gaseous MnCp(CO)(SMe2)⁺, sextet, cation of: carbonyl(cyclopentadienyl)(dimethyl sulfide)manganese; r2SCAN-D4//ωB97X-D3(BJ) (remark: a ground state's spin is unsure); electronic energy gap (quartet minus sextet): -0.39 eV